Simulation summary

formula & space group & system & experimental value & theory & remark & result \\
\hline
hexagonal Ba-Cu compound BaCu₂ & P6/mmm, #191 & - & - & PBEsol & without LO-TO splitting & highest phonon wavenumber at q = 0 (without LO–TO splitting) 165 cm-1 \\
hexagonal Cu-Sn-Bi compound CuSnBi & P6₃mc, #186 & - & - & optB88-vdW & - & bulk modulus B 49 GPa \\
tetragonal GaN (gallium nitride) & P4₂/mnm, #136 & at a pressure of 8 GPa & GaN (wurtzite, P63mc) at ambient pressure: band gap 3.39 eV (298 K) & HSEsol & - & calculated band gap 3.38 eV \\
tetragonal Sr₂OPo & P4/nmm, #129 & +1.5% [001]/[110] shear strain & - & r²SCAN & - & calculated smallest direct gap 2.253 eV \\
rhombohedral Pb₄SnSSe₄ & R3m, #160 & - & - & BEEF-vdW & - & formation energy from the elements -0.57 eV/atom \\
orthorhombic Sc-Zn-Cd-Sn compound Sc₂ZnCdSn₂ & Amm2, #38 & - & - & optPBE-vdW & - & volume per atom 21.8 Å^3/atom \\
BaMg2Cu2 & I4/mmm & +0.75% uniaxial strain along [001] & - & r²SCAN & without LO-TO splitting & highest phonon wavenumber at q = 0 (without LO–TO splitting) 246 cm-1 \\
hexagonal MoTe₂ (molybdenum telluride) & P6̄m2, #187 & biaxially strained by +3% in the (0001) plane & - & r²SCAN+rVV10 & - & lattice strain Δd/d_0 of the (0001) planes -1.009 % \\
triclinic Ag₂CdZn₃AlGaS₈ & P1, #1 & - & - & HSE06 & - & calculated smallest direct gap 2.923 eV \\
tetragonal Ni₅SbTe₂ & I4/mmm, #139 & at a pressure of 4 GPa & - & r²SCAN+rVV10 & - & minimum optical phonon frequency ω_min at the Γ point (imaginary modes negative) 75.94 cm-1 \\
SrMg2As2 & P-3m1 & on the lattice of SrMg2P2 & - & LAK & - & calculated smallest direct gap 2.809 eV \\
Ca4As2HI & R-3m & - & - & PET-OMat-S (machine-learned potential) & - & C44 19.64 GPa; Poisson's ratio (Voigt–Reuss–Hill average) 0.281; longitudinal wave velocity of the polycrystalline aggregate 3.782 km/s; polycrystalline shear wave velocity 2.088 km/s; elastic-constant Debye temperature T_D 231.2 K \\
orthorhombic InVO₄ (indium vanadium oxide) & Cmcm, #63 & - & - & r²SCAN & - & G_H 45.73 GPa; Young's modulus (Voigt–Reuss–Hill average) 116.9 GPa; Poisson's ratio (Voigt–Reuss–Hill average) 0.278; longitudinal wave velocity of the polycrystalline aggregate 5.645 km/s; polycrystalline shear wave velocity 3.128 km/s \\
monoclinic Au₂InAlS₂Se₂ & C2, #5 & - & - & PBEsol & - & volume per atom 23.8 Å^3/atom \\
tetragonal Mg-Sc-Cu compound Mg₃Sc₄Cu & P4/mmm, #123 & - & - & LDA & - & near-Fermi-level density of states (DOS, window half-width ≈ 0.2 eV) 1.159 states/eV per atom \\
rhombohedral RbLi₂Sb (rubidium lithium antimonide) & R3̄m, #166 & - & - & r²SCAN & - & volume per atom 30.1 Å^3/atom \\
ZrTa2N & P4/nmm & - & - & r²SCAN & - & volume per atom 15.4 Å^3/atom \\
Cd2Be2S3Se & R3m & -0.5% uniaxial strain along [1-100] & - & r²SCAN & - & unit-cell parameter a 3.807 angstrom; c-axis lattice parameter 38.73 angstrom; D_calc 4.269 g/cm^3; avg. NN distance r_NN 2.285 angstrom; minimum first-shell coordination distance d_min of Se 2.210 angstrom; maximum first-shell bond length around selenium 2.319 angstrom \\
rhombohedral PdPbCl₆ (palladium lead chloride) & R3̄m, #166 & - & - & PBEsol & doubtful & harmonic average of the effective mass of holes over crystal directions 3.802 mₑ \\
monoclinic Ag₄SiGeS₆ & Cm, #8 & - & - & PBEsol & without LO-TO splitting & highest phonon wavenumber at q = 0 (without LO–TO splitting) 550 cm-1 \\
orthorhombic Ba-Cd-Sn compound BaCdSn & Imm2, #44 & - & - & PBEsol & - & formation energy from the elements -0.57 eV/atom \\
Ti2RhC & P63/mmc & - & - & PBEsol & without LO-TO splitting & highest phonon wavenumber at q = 0 (without LO–TO splitting) 631 cm-1 \\
trigonal Ca-Ni-Ag-Zn compound CaNi₂AgZn₂ & P3̄m1, #164 & - & - & r²SCAN & without LO-TO splitting & highest phonon wavenumber at q = 0 (without LO–TO splitting) 224 cm-1 \\
CsRbGeCl4 & I4mm & -1% uniaxial strain along [110] & - & HSE06 & - & calculated smallest direct gap 2.281 eV; strain energy E_s 0.229 meV per atom; uniaxial tensile stress (negative in compression) -0.221 GPa \\
Nb2TiSiC4 & P3m1 & - & - & PET-OMat-S (machine-learned potential) & - & G_H 57.97 GPa; Young's modulus (Voigt–Reuss–Hill average) 156.5 GPa; C11 263.5 GPa; C12 109.9 GPa; C13 143.9 GPa; C33 245.2 GPa \\
cubic YGaF₆ (yttrium gallium fluoride) & Fm3̄m, #225 & - & - & PET-MAD-S 1.6 (machine-learned potential) & - & formation energy from the elements -3.66 eV/atom \\
KZrPO5 & C2/c & on the lattice of AgZrPO5 & - & r²SCAN & without LO-TO splitting & highest phonon wavenumber at q = 0 (without LO–TO splitting) 1098 cm-1 \\
Ru3Al2Si & Cmmm & - & - & HSE06 & - & volume per atom 12.7 Å^3/atom \\
cubic CdLa₃O (cadmium lanthanum oxide) & Pm3̄m, #221 & uniaxially strained by +2% along [110], zero transverse strain & - & PBEsol & doubtful & near-Fermi-level density of states (DOS, window half-width ≈ 0.2 eV) 0.680 states/eV per atom \\
Co3ZnC & Pm-3m & - & - & HSEsol & - & magnetic moment 0.61 μ_B/atom \\
orthorhombic ordered Hg₀.₅Zn₀.₅Se & Pmc2₁, #26 & - & - & r²SCAN & - & electron band mass 0.05 mₑ \\
rhombohedral ZnGaAsS & R3m, #160 & biaxially strained by +2.25% in the (0001) plane & - & LDA & - & strain energy E_s 10.58 meV per atom; average in-plane stress (tensile positive) 3.574 GPa \\